Computed values

Task: estimate the DFT-PBEsol result for FrRb2Br3(10-10) surface [P-3m1, #164] (8.6 Å thick).
Answer: surface energy 0.28 J/m2

Task: estimate the hybrid DFT (HSE06) result for the (11-20) surface of Y2PTe [R-3m] (4.1 Å film) (remark: doubtful: it includes the strain energy of another functional's geometry).
Answer: surface energy 1.01 J/m2

Task: estimate the DFT (r2SCAN) result for B20 PtAl(001) surface [P213, #198] (4.9 Å thick).
Answer: surface energy 1.52 J/m2

Q: What does hybrid DFT (HSE06) give for Zn2NBr(100) surface [Pna21, #33] (12.4 Å thick) (remark: doubtful: it includes the strain energy of another functional's geometry)?
A: The surface energy is 0.64 J/m2.

Task: estimate the DFT (r2SCAN) result for MgMn2F6(0001) surface [R-3, #148] (10.1 Å thick).
Answer: surface energy 0.15 J/m2

Q: What does vdW-DF2 give for Rh2Pt3(001) surface [I4/mmm, #139] (9.7 Å thick) (remark: doubtful: it includes the strain energy of another functional's geometry)?
A: The surface energy is 1.08 J/m2.

Task: estimate the DFT (r2SCAN) result for KCaBiI6(11-20) surface [P312, #149] (3.9 Å thick).
Answer: surface energy 0.17 J/m2

Q: What does DFT (r2SCAN) give for Ti3Ge(001) surface [Cmcm, #63] (9.1 Å thick)?
A: The surface energy is 2.02 J/m2.

Task: estimate the r2SCAN+D3(BJ)-ATM result for the (001) surface of Au5Zn2 [C2/c] (11.0 Å film) (remark: doubtful: it includes the strain energy of another functional's geometry).
Answer: surface energy 1.11 J/m2

Task: estimate the HISS result for Zr2Ni2GeSb(110) surface [I-42d, #122] (8.4 Å thick) (remark: doubtful: it includes the strain energy of another functional's geometry).
Answer: surface energy 1.81 J/m2

Q: What does MACE-MPA-0 (machine-learned potential) give for Ti3Nb3GeSi2(10-10) surface [P-62m, #189] (11.8 Å thick)?
A: The surface energy is 2.39 J/m2.

Q: What does DFT-PBEsol give for YGa4(100) surface [Imma, #74] (8.8 Å thick)?
A: The surface energy is 0.97 J/m2.